Simulation summary

When Ag2AuNpCl8 (silver gold neptunium chloride) [No. 2] is calculated with r2SCAN+rVV10 shifted to the HSE06 gap, the calculated absorption threshold measured from the band-gap energy is 0.09 eV, the threshold energy for direct absorption of 10 per micrometer is 3.18 eV, the direct optical absorption coefficient α at λ = 589 nm is 3.8 per μm and the ideal solar cell efficiency for a 0.5 μm thick absorber with direct absorption only is 19.0 %.
We ran r2SCAN+rVV10 shifted to the HSE06 gap on SnSb4Se7 [No. 164] and found that its calculated absorption threshold measured from the band-gap energy is 0.33 eV, its threshold energy for direct absorption of 10 per micrometer is 1.16 eV, its direct optical absorption coefficient α at λ = 589 nm is 77 per μm and its ideal solar cell efficiency for a 0.5 μm thick absorber with direct absorption only is 5.1 %.
We ran r2SCAN+rVV10 shifted to the HSE06 gap on HgCdI4 (cadmium tetraiodomercurate) [No. 115] and found that its calculated absorption threshold measured from the band-gap energy is 0.04 eV, its threshold energy for direct absorption of 10 per micrometer is 3.37 eV, its direct optical absorption coefficient α at λ = 589 nm is 0.00 per μm and its ideal solar cell efficiency for a 0.5 μm thick absorber with direct absorption only is 11.5 %.
We ran r2SCAN shifted to the HSE06 gap on Na3InCr2Se6 (sodium indium chromium selenide) [No. 12] and found that its calculated absorption threshold measured from the band-gap energy is 0.32 eV, its threshold energy for direct absorption of 10 per micrometer is 2.39 eV, its direct optical absorption coefficient α at λ = 589 nm is 0.59 per μm and its ideal solar cell efficiency for a 0.5 μm thick absorber with direct absorption only is 16.8 %.
When K2YNpSe4 [P2/m] is calculated with r2SCAN+rVV10 shifted to the HSE06 gap, the calculated absorption threshold measured from the band-gap energy is 0.03 eV, the threshold energy for direct absorption of 10 per micrometer is 2.35 eV, the direct optical absorption coefficient α at λ = 589 nm is 6.9 per μm and the ideal solar cell efficiency for a 0.5 μm thick absorber with direct absorption only is 28.9 %.
When KAg2NbBr8 [P-1] is calculated with r2SCAN+rVV10 shifted to the HSE06 gap, the calculated absorption threshold measured from the band-gap energy is 0.01 eV, the threshold energy for direct absorption of 10 per micrometer is 1.32 eV, the direct optical absorption coefficient α at λ = 589 nm is 19 per μm and the ideal solar cell efficiency for a 0.5 μm thick absorber with direct absorption only is 30.1 %.
When Zn2MnO3 (zinc manganese oxide) [No. 9] is calculated with r2SCAN+U shifted to the HSE06 gap, the calculated absorption threshold measured from the band-gap energy is 0.05 eV, the threshold energy for direct absorption of 10 per micrometer is 3.85 eV, the direct optical absorption coefficient α at λ = 589 nm is 3.9 per μm and the ideal solar cell efficiency for a 0.5 μm thick absorber with direct absorption only is 23.9 %.
We ran r2SCAN shifted to the HSE06 gap on Ba2PtO4 (barium platinum oxide) [No. 142] and found that its calculated absorption threshold measured from the band-gap energy is 1.02 eV, its threshold energy for direct absorption of 10 per micrometer is 2.20 eV, its direct optical absorption coefficient α at λ = 589 nm is 0.58 per μm and its ideal solar cell efficiency for a 0.5 μm thick absorber with direct absorption only is 11.2 %.
We ran r2SCAN shifted to the HSE06 gap + spin-orbit coupling on Cs3InBi2 [Ibam] and found that its calculated absorption threshold measured from the band-gap energy is 0.06 eV, its threshold energy for direct absorption of 10 per micrometer is 1.29 eV, its direct optical absorption coefficient α at λ = 589 nm is 22 per μm and its ideal solar cell efficiency for a 0.5 μm thick absorber with direct absorption only is 11.7 %.
When MnS2 (manganese disulfide) [No. 14] is calculated with r2SCAN shifted to the HSE06 gap, the calculated absorption threshold measured from the band-gap energy is 0.04 eV, the threshold energy for direct absorption of 10 per micrometer is 1.78 eV, the direct optical absorption coefficient α at λ = 589 nm is 21 per μm and the ideal solar cell efficiency for a 0.5 μm thick absorber with direct absorption only is 28.4 %.
We ran r2SCAN+U shifted to the HSE06 gap on Bi2NiRuO6 (bismuth nickel ruthenium oxide) [No. 14] and found that its calculated absorption threshold measured from the band-gap energy is 0.07 eV, its threshold energy for direct absorption of 10 per micrometer is 2.18 eV, its direct optical absorption coefficient α at λ = 589 nm is 4.1 per μm and its ideal solar cell efficiency for a 0.5 μm thick absorber with direct absorption only is 20.9 %.
When LaGeSe3 [No. 14] is calculated with r2SCAN+rVV10 shifted to the HSE06 gap, the calculated absorption threshold measured from the band-gap energy is 0.33 eV, the threshold energy for direct absorption of 10 per micrometer is 2.97 eV, the direct optical absorption coefficient α at λ = 589 nm is 0.00 per μm and the ideal solar cell efficiency for a 0.5 μm thick absorber with direct absorption only is 9.3 %.